r2SCAN+rVV10 predicts that ordered Cs₀.₅Rb₀.₅SnBr₃ [Amm2] has a ΔHf of -1.32 eV/atom.
r2SCAN+rVV10 gives BaIn2Br4 [Pmn21] a ΔHf of -1.47 eV/atom.
DFT-PBEsol gives Sm₃InC [Pm3̄m] a ΔHf of -0.41 eV/atom.
DFT-r2SCAN gives Ti₂Nb₄HgIn [P4/mmm] a ΔHf of -0.10 eV/atom.
DFT-r2SCAN predicts that YCdSn₃P₅ [R3m] has a ΔHf of -0.30 eV/atom.
DFT-r2SCAN predicts that Au2SO4 [C222] has a ΔHf of -0.69 eV/atom.
r2SCAN+rVV10 gives NbCl₅ [C2/m] a ΔHf of -1.58 eV/atom. In experiments on NbCl5 (monoclinic, C2/m), the formation enthalpy is -797.5 kJ/mol (298 K).
DFT-PBEsol predicts that LiYPd₂P₂ [P6₃/mmc] has a ΔHf of -1.03 eV/atom.
DFT-r2SCAN gives ZrTcSb [F4̄3m] a ΔHf of -0.24 eV/atom.
optB86b-vdW gives Bi₂InAlSe₅ [R3m] a ΔHf of -0.47 eV/atom.
r2SCAN+rVV10 predicts that WOSBr₆ [P1] has a ΔHf of -0.64 eV/atom.
DFT-r2SCAN predicts that Ba₃Zn₂As₂O₂ [C2/m] has a ΔHf of -1.67 eV/atom.
r2SCAN+rVV10 gives Rb₂Lu₂HfO₆ [C2/m] a ΔHf of -3.25 eV/atom.
DFT-PBEsol predicts that Li₂Zr₂NbN₄ [R3̄m] has a ΔHf of -1.38 eV/atom.
BEEF-vdW predicts that KAuTe [Pmma] has a ΔHf of -0.72 eV/atom.
DFT-r2SCAN gives MgCdZnP2 [P2/m] a ΔHf of -0.37 eV/atom.
DFT-r2SCAN gives LiBeSi [P6̄m2] a ΔHf of -0.05 eV/atom.
DFT-r2SCAN predicts that Li2NbSbO6 [R3] has a ΔHf of -2.25 eV/atom.
DFT-r2SCAN gives BiTiBO₅ [P2₁/c] a ΔHf of -2.45 eV/atom.
r2SCAN+rVV10 gives Bi3SI3 [P21/m] a ΔHf of -0.38 eV/atom.
DFT-r2SCAN gives LiCrS2 [P-3m1] a ΔHf of -1.30 eV/atom.
r2SCAN+rVV10 predicts that CaBe₂Ge₂ [I4/mmm] has a ΔHf of -0.31 eV/atom.
r2SCAN+D4 predicts that NbTe4I [C2/c] has a ΔHf of -0.39 eV/atom.
DFT-r2SCAN gives CrIrSe₄ [P2/m] a ΔHf of -0.47 eV/atom.